{"formula": "HfO2", "sg": "Pca21", "case": "Si-Sc pair (Si_Hf–Sc_Hf), charge -2, spin 1/2, about C1 symmetry, nucleus: Sc with 7 O at 2.13 to 2.35 Å, part of the defect, 3.25 Å from the atom with the most spin", "xc": "PBEsol on HSE06 geometries", "remark": "not checked against measurements; the electron may be partly the host's own", "scandium-45 quadrupole coupling constant (QCC) [MHz]": -9.66}
{"formula": "gaseous MnCp(CO)(SMe2)", "case": "name: carbonyl(cyclopentadienyl)(dimethyl sulfide)manganese", "xc": "binary-encounter-Bethe (BEB) theory on G0W0 levels//ωB97X-D3(BJ)", "remark": "not checked against measurements", "total ionization cross section at an incident electron energy of 50 eV [Å²]": 28.9, "total ionization cross section at an incident electron energy of 70 eV [Å²]": 30.7, "total ionization cross section at an incident electron energy of 100 eV [Å²]": 30.1, "total ionization cross section at an incident electron energy of 200 eV [Å²]": 24.3, "total ionization cross section at an incident electron energy of 500 eV [Å²]": 14.6, "total ionization cross section at an incident electron energy of 1000 eV [Å²]": 8.92}
{"formula": "Ir", "sg": "Fm-3m", "case": "Ca migration by the vacancy mechanism, on Ir's site, paired with a vacancy of Ir", "xc": "r2SCAN meta-GGA", "remark": "not checked against measurements", "migration barrier in all three dimensions [eV]": 2.48, "highest saddle-point energy for solute jumps, relative to the most stable solute–vacancy pair [eV]": 0.66, "solute–vacancy binding energy (positive = attractive) [eV]": 0.36}
{"formula": "amorphous InGaZnO_x (In/Ga/Zn molar ratio 4/1/1)", "case": "Ga atom (bonded to 5 O at 1.86 to 1.98 Å), no defects, quench #7", "xc": "LAK on r2SCAN geometries", "remark": "such values missed their lab check; a learned potential made the glass", "C_Q (e²qQ/h) of ⁷¹Ga [MHz]": 10.7}
{"formula": "amorphous oxide of Ga and Zn in the atomic ratio 1:5", "case": "O atom (of a hydroxyl; neighbours Zn at 2.01 Å (which has 4 O), Zn at 2.03 Å (4 O), Zn at 2.07 Å (4 O); H at 0.968 Å; 0.97 Å from the defect) at interstitial H (charge +1; as a hydroxyl; nearest metals Zn at 2.3 Å, Zn at 2.5 Å, Zn at 2.5 Å, Zn at 2.6 Å and Zn at 2.7 Å)", "xc": "LAK with a full core hole on r2SCAN geometries", "remark": "such values missed their lab check; a learned potential made the glass", "O K-edge absorption onset shift relative to the same atom without the defect [eV]": 1.39, "change in oxygen K-edge X-ray absorption centroid energy from that of the same atom without the defect [eV]": 1.01}
{"formula": "hydroxylated anatase TiO2(001) (4.7 terminal OH nm⁻²)", "case": "reaction O-H* + (O)2Ti(NMe2)2* → (O)3Ti(NMe2)* + HNMe2 (later ligand exchange; following O-H* + Ti(NMe2)4 → O-Ti(NMe2)3* + HNMe2 and then O-H* + O-Ti(NMe2)3* → (O)2Ti(NMe2)2* + HNMe2; the grafted Ti is bonded to two O of the surface), 1.28 nm² simulation cell", "xc": "r2SCAN+rVV10", "remark": "the proton has already passed before the step; the starting fragment isn't quite the equation's", "zero-point contribution to the activation energy from an intermediate [eV]": -0.04}
{"formula": "transformation of surface-bound Ta(CH3O)5(NH2) into surface-bound Ta(CH3OH)(CH3O)4(NH) on the nitrogen-terminated (10-11) face of epsilon-TaN", "xc": "optB88-vdW//rev-vdW-DF2", "remark": "the same calculation in rev-vdW-DF2 missed its lab check; the barrier may be far too high, as the path may not begin at the reactant's lowest pose; only an estimate, as no saddle converged", "forward activation barrier from the adsorbed reactant [eV]": 0.85}
{"formula": "P-4m2 InAlP2 doped with 6.8×10^20 cm^-3 O on P sites (3.12% substitution)", "case": "ordered alloy, periodic array of neutral dopants, at the undoped r2SCAN lattice, site symmetry mm2", "xc": "r2SCAN meta-GGA", "remark": "not checked against measurements", "average first-shell distance around oxygen [Å]": 2.333, "smallest interatomic separation between O and its nearest neighbors (NN) [Å]": 1.796, "longest O nearest-neighbor bond length [Å]": 2.870, "displacement of the O atom from its ideal lattice site [Å]": 0.66, "total magnetic moment per dopant [μ_B]": 1, "mean radius R_1 of the replaced atom's first coordination shell in the dopant-free host [Å]": 2.463}
{"formula": "clean Mo(110) surface", "case": "band of the rock of CH3 bonded to C (mixed with the twist of CH2 bonded to C and Zn; the highest in wavenumber of 5 such; one mode per cell) at the reacting site after the step ZnEt2 → ZnEt* + Et*, slab model with a cell area of 1.1 nm²", "xc": "rev-vdW-DF2", "remark": "not checked against measurements; the product may have lower forms", "absolute IR intensity A per cell (E-field perpendicular to the surface) [km/mol]": 0.0}
{"formula": "amorphous SiO2 with 4.1 OH groups/nm²", "case": "Ru atom (bonded to 3 O of the surface) of the adsorbed product of the step O-H* + O-Ru(EtCp)* → (O)2Ru* + EtCpH (earlier: Ru(EtCp)(dmpd) binds at O-H and loses dmpd as Hdmpd; dmpd = 2,4-dimethylpentadienyl), surface coverage 0.69 nm⁻²", "xc": "r2SCAN ΔSCF on r2SCAN+rVV10 geometries", "remark": "its lab check passed, but had no case like this; one small patch, and a learned potential made the glass; the surface is metastable, as it has a lower form; its calibration, in a metal, may not carry over; the product may have lower forms; less sure, as electrons probably drifted into a level that the hole pulls down; about the mean of a spin-split line; functionals disagree widely; less sure for a transition metal in a compound", "BE(Ru 3d5/2) relative to E_vac of the surface prior to adsorption (single-line experimental calibration) [eV]": 288.76}
{"formula": "a single Ta adatom on monolayer MoTe2", "case": "unreacted with the surface", "xc": "r2SCAN+rVV10", "remark": "this method missed its lab check; rests on an intact structure that is metastable against reacting with the surface; the program warned about an electronic state", "binding energy relative to the free atom (positive = bound) [eV]": 2.44}
{"formula": "gaseous Ru(Me-amd)2(CO)", "case": "name: carbonylbis(N,N'-dimethylacetamidinato)ruthenium", "xc": "binary-encounter-Bethe (BEB) theory on G0W0 levels//ωB97X-D3(BJ)", "remark": "not checked against measurements", "total ionization cross section at an incident electron energy of 50 eV [Å²]": 41.2, "total ionization cross section at an incident electron energy of 70 eV [Å²]": 43.5, "total ionization cross section at an incident electron energy of 100 eV [Å²]": 42.4, "total ionization cross section at an incident electron energy of 200 eV [Å²]": 33.9, "total ionization cross section at an incident electron energy of 500 eV [Å²]": 20.0, "total ionization cross section at an incident electron energy of 1000 eV [Å²]": 12.2}
{"formula": "Eu-doped, O-deficient tetragonal ZrO2 (P42/nmc) with Eu on 12.5% of cation sites and compensating vacancies on 3.12% of O sites", "case": "unstressed, disorder represented by a single Zr28Eu4O62 quasirandom cell", "xc": "r2SCAN+rVV10", "remark": "not checked against measurements; 4f levels left out", "calculated bandgap (counting any defect levels) [eV]": 4.4}
{"formula": "wurtzite-type ZnO with cobalt substituted on 8.33% of the cation sites", "case": "unstressed, disorder represented by a single Zn44Co4O48 quasirandom cell", "xc": "DFT (PBEsol)", "remark": "not checked against measurements", "lattice constant a [Å]": 3.227, "unit-cell parameter c [Å]": 5.213}
{"formula": "OsAl", "sg": "Pm-3m", "case": "V_Al–Ar complex, 7 Al and 4 Os around Ar, with one Os hop giving V_Os + Os_Al", "xc": "PBEsol on rescaled r2SCAN geometries", "remark": "not checked against measurements; the small cell strains the interstitial, raising its energy; the lone vacancy reconstructs, with one Os atom moved from its own site to a site of Al", "binding energy of interstitial argon to the vacancy excluding ZPE (positive for attraction) [eV]": 6.22, "zero-point-corrected vacancy binding energy E_bind of interstitial Ar (ZPE from r2SCAN, positive when binding is favorable) [eV]": 6.24}
{"formula": "amorphous InGaZnO_x (In/Ga/Zn molar ratio 2/1/2)", "case": "O atom (bonded to 2 In and 2 Zn; 3.95 Å from the defect) at interstitial H (charge -1; as a hydroxyl; nearest metals Zn at 2.3 Å, Zn at 2.4 Å, In at 2.4 Å, Zn at 2.5 Å and Ga at 3.3 Å)", "xc": "r2SCAN meta-GGA", "remark": "not checked against measurements; a learned potential made the glass; it may ionize in a larger cell; metals trap two of the electrons, and in HSE06 such forms are almost never as stable as charge +1; without the cell's charged background, about 0.2 eV higher per unit of positive charge; with the core hole its sign may differ", "initial-state O 1s core-level binding energy shift relative to the O average in the defect-free film [eV]": 0.30, "initial-state ΔBE(O 1s) vs. the same atom without the defect [eV]": 0.18}
{"formula": "PtSe2(1L)/Al2Se3(1L) stack (polar Al2Se3, α-In2Se3 prototype)", "case": "(1×1)/(1×1) cell, lattice mismatch taken up by the polar layer, its dipole and fourfold-coordinated side facing PtSe2", "xc": "rev-vdW-DF2 with spin-orbit coupling", "remark": "not checked against measurements", "PtSe2 CBM referenced to the vacuum level on the polar-layer side [eV]": -6.091}
{"formula": "HfZrO4", "sg": "Pc", "case": "Hf-site Sb (Sb_Hf), spin magnetic moments of 1 and 0 μB in charge states -2 and -3, respectively, metastable in charge state -2", "xc": "r2SCAN meta-GGA", "remark": "one charge is never the lowest (negative U); the same atoms are lower as another defect; such barriers missed their lab check, and real ones can be far lower", "classical activation energy for electron capture at charge -2, from the CC diagram [eV]": 0.03, "electron capture barrier from Marcus theory (initial charge state -2) [eV]": 0.01}
{"formula": "AlN (space group P63mc) doped with 1.3×10²¹ cm⁻³ Sb (2.78% of the N sublattice)", "case": "neutral dopants arranged periodically, fixed undoped r2SCAN cell, without spin-orbit interaction", "xc": "LAK on r2SCAN geometries", "remark": "not checked against measurements", "change in VBM energy due to doping, with the host atom cores as reference [eV]": -0.163, "spectral weight P_Km(k) of the valence band edge state [%]": 85, "Sb share of the VB edge [%]": 1.6, "change in CBM energy due to doping, with the host atom cores as reference [eV]": -0.129, "spectral weight retained by the conduction band edge [%]": 82, "Sb contribution to the conduction band minimum [%]": 0.8}
{"formula": "beta-Si3N4", "case": "P-B pair (P_Si–B_Si), charge +1, C1 symmetry, local vibrational mode: the highest of 2 found about its light atoms, in a phonon gap", "xc": "HSE06 at r2SCAN's lattice", "remark": "its lab check passed, but had no case like this; the defect has a further local mode, which wasn't calculated", "harmonic mode frequency ω (84-site supercell, Brillouin zone sampled at one point) [cm^-1]": 814}
{"formula": "isolated Ir adatom on clean β-Mo2N(001)", "xc": "r2SCAN+rVV10", "remark": "this method missed its lab check on barriers; a lower route may have been missed; a lower site may have been missed; the adatom is metastable, as it's lower once it enters or rearranges the surface; the slab's magnetism may be an artefact", "minimum activation energy for surface diffusion by hopping [eV]": 1.389, "hopping diffusion barrier E_hop along the next-easiest direction after the easiest [eV]": 1.389}
{"formula": "the third transition state in the aqueous cleavage of the Si-O bond of Si(OSiH3)F2-OSiH3 (a cluster model of SiO2) by water", "case": "2 further explicit waters, in pure water, associative path; at this point: H transfer", "xc": "B3LYP-D4/C-PCM", "d(Si–O) for the bond to the leaving group [Å]": 1.815, "imaginary frequency magnitude [cm^-1]": 511}
{"formula": "GaN", "case": "Fe-B pair (Fe_Ga–B_Ga), charge -1, spin 2, about C1 symmetry, nucleus: Ga with 4 N at 1.91 to 1.97 Å, 3.23 Å from the atom with the most spin, mean of 2 alike", "xc": "HSE06 hybrid DFT", "C_Q(⁶⁹Ga) [MHz]": -12.7, "nuclear quadrupole coupling asymmetry η": 0.23, "site spin magnetisation (Voronoi-cell integration) [electrons]": 0.006, "N_s↑ − N_s↓ in the atom's PAW sphere [electrons]": 0.002, "p-projected spin magnetization within the atom's PAW sphere [electrons]": 0.003, "atomic d spin population ρ_d (PAW sphere) [electrons]": 0.002}
{"formula": "TiAl3", "sg": "I4/mmm", "case": "V_Ti–S complex, 3 Ti and 9 Al around S, with one Al hop giving V_Al + Al_Ti", "xc": "RPBE on rescaled r2SCAN geometries", "remark": "not checked against measurements", "binding energy of interstitial sulfur to the vacancy excluding ZPE (positive for attraction) [eV]": 2.36, "zero-point-corrected vacancy binding energy E_bind of interstitial S (ZPE from r2SCAN, positive when binding is favorable) [eV]": 2.39}